First-principles data

With PW91, we obtain for Mn2PCl [P3m1] (spins ferromagnetic) a net magnetization of 1.58 μ_B/atom.
Calculations on Ga2PAs [Pmn21] (-2% biaxial strain in the (001) plane) with DFT (r2SCAN) yield a mean atomic volume of 20.9 Å³ per atom.
Calculations on ordered W0.5Mo0.5B2 [P-3m1] (+1.2% biaxial strain in the (0001) plane) with DFT (PBEsol) yield a mean atomic volume of 9.2 Å³ per atom.
With GFN1-xTB (tight binding), we obtain for Ti3CN2 [Cmcm] a mean atomic volume of 9.4 Å³ per atom.